First-principles data

Calculations on Hg2CuBSe4 (No. 82) (temperature: 300) with Boltzmann equation in the hybrid HSE06 yield an average κL at room temperature (HSE06, BTE) of 0.835 W/(m K), a min. principal κL (300 K, BTE, HSE06) of 0.83 W/(m K), a ratio of largest to smallest principal lattice thermal conductivity at room temperature from the phonon Boltzmann equation at the HSE06 level of 1.01, an average phonon linewidth-to-frequency ratio at room temperature from the Boltzmann transport equation with HSE06 of 3.98 % and a coherence (tunnelling) conductivity normalised to total κL at room temperature (HSE06 + BTE) of 11.10 %.
Calculations on Ba2O (No. 129) with r2SCAN yield a magnetic moment of 0.0 μB per atom.
Calculations on Zn7Sr2 (No. 166) with r2SCAN yield an electrical resistivity due to phonon scattering at room temperature along the least resistive direction of 35.10 uOhm cm.
Calculations on arsenic pentasulfide (As4S10) (No. 161) with r2SCAN yield a mass per unit volume of 2.29 g/cm³, a ΔE vs. competing phases of 232 meV atom⁻¹ and an E_coh of 2.82 eV/atom.
With Boltzmann equation in r2SCAN, we obtain for Al2CuSe3I (No. 1) (temperature: 300) a κl,avg (300 K, phonon BTE, r2SCAN) of 1.74 W/(m K), a lowest directional κL at room temperature (r2SCAN) of 1.31 W/(m K), a r2SCAN anisotropy ratio (max/min) of the lattice thermal conductivity κL at room temperature of 1.67, an average frequency-normalised phonon broadening at room temperature at the r2SCAN level of 2.8 % and a r2SCAN BTE coherent share of κ_lat at room temperature of 5.52 %.
Calculations on ordered LiTa0.75Nb0.25O3 (No. 146) with r2SCAN yield an E_f of -2.9 eV/atom.
With HSE06, we obtain for In2C4As2N2H16S7 (C2/c) a computed E_gap of 3.7 eV.
Calculations on Mg2SrSb2 (No. 164) with r2SCAN+rVV10 yield a mass per unit volume of 4.20 g/cm³, a ΔE vs. competing phases of -121 meV atom⁻¹ and an E_coh of 3.17 eV/atom. As measured, it has a density of 4.2 g/cm³ (Al2CaSi2 type, X-ray density).
With r2SCAN, we obtain for In5Zr4 (No. 139) a magnetic moment of 0.0 μB per atom.
Calculations on La4Rh2Br3 (R-3m) with r2SCAN+D4 yield a mean atomic volume of 30 Å3/atom.
With r2SCAN, we obtain for the (111) facet of Heusler GaMnRu2 a γ_surf of 2.8 J m⁻².
Calculations on MnTaO4 (P-1) with HSE06 (remark: with a line 87% as strong at 472 cm⁻¹) yield a HSE06 frequency of the most intense IR mode of 539 1/cm.
With r2SCAN linear response, we obtain for FeRu2Si (No. 225) (transition: Curie) a Curie temperature TC in the mean-field approximation (linear-response method) of 785 K, a θCW (linear response) of 785 K, a spin-wave bandwidth (linear response) of 127 meV and a spin wave stiffness coefficient calculated by the linear-response method of 340 meV Å².
With r2SCAN, we obtain for spinel tin nitride (No. 227) a magnetic moment of 0.0 μB per atom.
With r2SCAN, we obtain for ScCu6Si2 (P4/mmm) a magnetic moment of 0.0 μB per atom.
With Boltzmann equation in r2SCAN, with Al's mass set to 69.7, we obtain for AlSc3O6 (No. 148) (temperature: 300, grain: 20, mass of: Al, mass: 69.7) an average lattice thermal conductivity at room temperature for a grain size of 20 nm (BTE, r2SCAN, atomic mass of one element modified) of 5.01 W/(m K).
Calculations on Y2TeS2 (No. 71) with r2SCAN+rVV10 yield a r2SCAN phonon thermal conductivity in the a direction at room temperature from Boltzmann transport theory of 5.24 W/(m K), a lattice contribution to the thermal conductivity along b at room temperature (Boltzmann transport, r2SCAN meta-GGA) of 5.47 W/(m K), a κL,c(300 K) from DFT (r2SCAN) + phonon BTE of 3.31 W/(m K), a phonon mean-free-path at a normalised accumulated thermal conductivity of 0.5 at room temperature (Peierls–Boltzmann equation, r²SCAN) of 21.5 nm, a κL (avg., isotopically pure, 300 K, r2SCAN-BTE) of 4.73 W/(m K) and a fractional four-phonon contribution to the inverse lifetime of heat-carrying phonons at room temperature from Boltzmann transport theory at the r2SCAN level of 23.8 %.
With r2SCAN with the coupling to phonons, we obtain for Sc3GeN2 (No. 194) a Sommerfeld coefficient γ (r2SCAN, SOC-corrected where applicable) of 3.62 mJ/(mol K²).
With r2SCAN, we obtain for the (102) surface of CaB2O4 (Pbcn) a γ_surf of 0.6 J m⁻².
With G₀W₀@r2SCAN, we obtain for Rh4Ru (No. 166) a G0W0 quasiparticle lifetime of electrons 2 eV above the Fermi level of 3.6 fs, a G₀W₀ IMFP for 2 eV electrons of 4.2 nm, a G₀W₀ IMFP for 5 eV electrons of 2.4 nm, a G0W0 quasiparticle lifetime of holes 2 eV below the Fermi level of 3.5 fs and a hole λ_inel (2 eV, G₀W₀) of 1.9 nm.
Calculations on MgHg2CdTe4 (I-42m) with HSE06 yield a computed direct band gap of 1.11 eV.
Calculations on MgCdGe2As4 (I-4) (temperature: 900, bands: hse06, carriers: electrons, doping: 19) with strained cells' levels (r2SCAN, without spin-orbit coupling) yield an electron deformation potential of 6.3 eV.
Calculations on the (11-21) facet of Zn3Ag2Ca (No. 191) with r2SCAN yield a γ_surf of 1.0 J m⁻².
With r2SCAN, we obtain for pyrochlore lutetium titanate a mass per unit volume of 7.41 g/cm³ and an E_coh of 7.04 eV/atom. Experimentally, it has a density of 7290 kg/m³.
Calculations on Ga4Ti2Zr (No. 139) with r2SCAN yield a mass per unit volume of 6.68 g/cm³, a ΔE vs. competing phases of -6 meV atom⁻¹, an E_coh of 4.36 eV/atom and a Fermi-level density of states of 0.62 per eV per atom.
With r2SCAN, we obtain for MgAg2SiTe4 (No. 121) a mean atomic volume of 31 Å3/atom.
Calculations on In4Sb2S9 (No. 11) with HSE06 yield a computed E_gap of 1.5 eV.
Calculations on CuRb3O2 (No. 92) with r2SCAN+U yield a shear modulus G of 11 GPa and an E-modulus of 28 GPa.
Calculations on the (105) facet of Y2RaO2 (No. 139) with r2SCAN+rVV10 (remark: perhaps lowered by a distortion) yield a γ_surf of 0.7 J m⁻².
Calculations on ordered Cd0.5Zn0.5Se0.5S0.5 (No. 160) with r2SCAN+rVV10 yield a mean atomic volume of 24 Å3/atom.
Calculations on Co2Pr5B6 (No. 166) with linear response in r2SCAN yield an EPC constant λ calculated with r2SCAN of 0.15.
Calculations on ullmannite-type IrSbS with HSE06 yield a smallest HSE06 direct gap between the first and second conduction bands near the band edge (up to 5 eV) of 0.04 eV and a limited density-of-states mass md for electrons with the HSE06 hybrid functional of 2.228 m_0.